Simulation summary

crystal, symmetry, case, theory, E_vac − EF [eV]
Mn2AlC, P63/mmc, (10-10) surface, r²SCAN, 4.44
zirconium niobium carbide (Zr2Nb2C3), C2/m, (001) face, r²SCAN, 3.58
intermetallic Sc3MgCo8, R3m, (11-20) face, r²SCAN, 3.94
erbium cobalt boride (ErCoB), Pnma, "(001) face, spin polarisation off", r²SCAN, 2.56
titanium nickel oxide (Ti3NiO), Cmcm, "(010) face, spin polarisation off", r²SCAN, 3.75
manganese cobalt silicide (Mn2Co3Si), P6_3/mmc, (11-20) face, r²SCAN, 3.80
MnCoAl2, I4/mmm, (112) surface, r²SCAN, 4.62
Ti3CO, C2/c, (110) face, r²SCAN, 2.97